{"compound": "Si(111) with one H on each top Si atom", "system": "etch step Cl2(g) → Cl (on a further Si) + Cl (on a further Si), with the surface's Si-Si and Si-Si parted (the first reaction of Cl2 near the Si-Si back bond of (*Si)SiCl3; once the site has reacted with 2 HCl), 1.15 nm² surface cell", "method": "HSE06-D3(BJ)//r²SCAN+rVV10", "remark": "r2SCAN+rVV10 missed its lab check on barriers; another bond may react more easily; its electronic state is in doubt", "forward activation barrier starting from the adsorbed reactant [eV]": 1.06, "E_TS − E_separated reactants [eV]": 0.77, "reverse activation energy [eV]": 1.58, "overall activation barrier (maximum energy increase from any state to a subsequent one) [eV]": 1.06}
{"compound": "a-SiO₂ (4.1 OH/nm²)", "system": "reaction O-H* + SiH3(NSi2H6) → O-SiH2(NSi2H6)* + H2, 1.45 nm² supercell", "method": "HSE06-D3(BJ)//r²SCAN+rVV10", "remark": "r2SCAN+rVV10 missed its lab check on barriers; one patch of a glass that a learned potential made; the slab has a lower form", "E_TS − E_IS, with the adsorbed state as initial state (IS) [eV]": 1.61, "energy of the transition state with respect to the separated reactants [eV]": 0.69}
{"compound": "clean Ge(001)-2×1, strained by −1.5% in its plane", "system": "reaction Si2H6(g) → Si2H5* + H* (dissociative adsorption) at the two atoms of one dimer (bare Ge and bare Ge), 2.48 nm² cell", "method": "HSE06-D3(BJ)//r²SCAN+rVV10", "remark": "r2SCAN+rVV10 missed its lab check on barriers", "surface reaction barrier from the adsorbed reactant, E_act [eV]": 0.66, "E_TS − E(separated reactants) [eV]": -0.11, "reverse activation energy [eV]": 1.83, "effective energy barrier (largest climb from any state to any later state on the path) [eV]": 0.66}
{"compound": "F-terminated m-HfO₂(1̄11) (18.3 F nm⁻²)", "system": "ligand transfer F* + Zn(C2H5)2 → C2H5* + ZnF(C2H5), which hands C2H5 to a top Hf atom (originally bonded to 5 F and 3 O), 1.31 nm² surface cell", "method": "rev-vdW-DF2//r²SCAN+rVV10", "remark": "r2SCAN+rVV10 missed its lab check on barriers; a higher saddle may lie on the way; the starting site has a lower form; the surface is metastable, as it has a lower form", "forward activation barrier starting from the adsorbed reactant [eV]": 0.23, "E_TS − E_separated reactants [eV]": -0.19, "reverse reaction barrier with the products still adsorbed [eV]": 0.06, "maximum energy climb along the path through desorption, from any state to a later one [eV]": 1.47}
{"compound": "amorphous Si₃N₄ with surface densities of 4.3 NH₂ and 4.3 NH per nm²", "system": "reaction OctPO3H2 → C8H18O3P* + H* (by O-H scission, opening one of the surface's Si-N bonds; OctPO3H2 = octylphosphonic acid), 2.33 nm² supercell", "method": "r²SCAN+rVV10", "remark": "this method missed its lab check on barriers; a higher saddle may lie on the way; its edge-sharing tetrahedra may be unusually reactive; one patch of a glass that a learned potential made; the slab has a lower form", "E_TS − E_IS, with the adsorbed state as initial state (IS) [eV]": 0.09, "energy of the transition state with respect to the separated reactants [eV]": -1.79, "largest barrier from a minimum on the path itself [eV]": 0.20}
{"compound": "otherwise H-passivated 4H-SiC(112̄0)", "system": "reaction SiH2Cl2(g) → SiHCl2* + H* (dissociative adsorption; SiHCl2 goes to the C atom and H to the Si atom) at two bonded surface atoms (bare Si and bare C), 1.07 nm² surface cell", "method": "RPBE//r²SCAN+rVV10", "remark": "r2SCAN+rVV10 missed its lab check on barriers", "surface reaction barrier from the adsorbed reactant, E_act [eV]": 0.23, "E_TS − E(separated reactants) [eV]": 0.44, "reverse activation energy [eV]": 1.77, "effective energy barrier (largest climb from any state to any later state on the path) [eV]": 0.44}
{"compound": "clean (110) facet of W", "system": "reaction Mo(C6H6)2 → Mo(C6H6)* + C6H6* at a full inhibitor layer of acetic acid (bound by AcOH → C2H3O2* + ½ H2; 7.4 per nm²), 1.48 nm² supercell", "method": "rev-vdW-DF2//r²SCAN+rVV10", "remark": "not checked against measurements; a surface atom is drawn up, over an unknown barrier; from a constrained structure, not a true saddle; includes a rearrangement of the surface; its electronic state is in doubt; the inhibitors move aside, over an unknown barrier", "E_TS − E_IS, with the adsorbed state as initial state (IS) [eV]": 9.62}
{"compound": "otherwise clean Si(111)-2×2 with adatoms", "system": "reaction Cl* + H* → HCl(g) (recombinative desorption) at an adatom and the nearest rest atom (Si-Cl and Ge-H), 1.54 nm² surface cell", "method": "RPBE//r²SCAN+rVV10", "remark": "r2SCAN+rVV10 missed its lab check on barriers", "activation energy E_a [eV]": 1.81, "reverse activation barrier measured from the adsorbed final state [eV]": 0.15, "overall barrier height, largest energy difference between any state and a later, higher one, counting desorption [eV]": 1.81}
{"compound": "bare Co(0001)", "system": "reaction MoO2Br2 → MoO2Br* + Br*, 0.84 nm² cell", "method": "optB88-vdW//r²SCAN+rVV10", "remark": "r2SCAN+rVV10 missed its lab check on barriers; the adsorbed molecule has a nearly broken bond", "E_TS − E_IS, with the adsorbed state as initial state (IS) [eV]": -0.14}
{"compound": "bare anatase TiO₂(101) slab", "system": "etch step CH2F2(g) → CH2F (on 1 O and 1 Ti) + F (on 1 Ti) (CH2F2 breaking its C-F bond), 1.16 nm² surface cell", "method": "HSE06-D3(BJ)//r²SCAN+rVV10", "remark": "not checked against measurements", "E(TS) − E(adsorbed reactants) [eV]": 1.50, "energy of the transition state with respect to the infinitely separated reactants [eV]": 0.99, "reverse activation energy [eV]": 2.21, "overall reaction barrier, taken as the greatest climb from any state to one after it [eV]": 1.50}
{"compound": "bare NiSi(010), in the setting Pnma, whose b is the shortest axis", "system": "reaction aniline → NHPh* + H* (by N-H scission), 1.13 nm² cell", "method": "r²SCAN+rVV10", "remark": "this method missed its lab check on barriers; the slab has a lower form", "E_TS − E_IS, with the adsorbed state as initial state (IS) [eV]": 1.00, "energy of the transition state with respect to the separated reactants [eV]": -1.29}
{"compound": "clean TiO₂-terminated (001) surface of tetragonal SrTiO₃", "system": "etch step *OH + *OH → *O + H2O(g) (H2O forming from OH and a neighbouring OH; once the site has reacted with 2 HBr), 1.21 nm² surface cell", "method": "r²SCAN+rVV10", "remark": "not checked against measurements; the initial surface may have a lower form", "energy barrier [eV]": 0.92, "reverse reaction barrier with the products still adsorbed [eV]": 0.15}
{"compound": "Rh(111) with its terrace covered by 6.0 Cl per nm²", "system": "etch step *RhCl2 + *Cl → RhCl3(g) (the Rh is an adatom, and takes Cl from the terrace), 0.99 nm² surface cell", "method": "RPBE//r²SCAN+rVV10", "remark": "not checked against measurements; another form of the site takes a further ligand with no barrier; its electronic state is in doubt; r2SCAN+rVV10's magnetism here may be an artefact", "energy barrier [eV]": 0.23, "reverse reaction barrier with the products still adsorbed [eV]": 0.25}
{"compound": "unpassivated Mo(110) surface", "system": "reaction H2O → OH* + H* (dissociative adsorption), 1.12 nm² surface cell", "method": "rev-vdW-DF2//r²SCAN+rVV10", "remark": "r2SCAN+rVV10 missed its lab check on barriers", "surface reaction barrier from the adsorbed reactant, E_act [eV]": 0.37, "E_TS − E(separated reactants) [eV]": -0.31, "reverse activation energy [eV]": 1.78}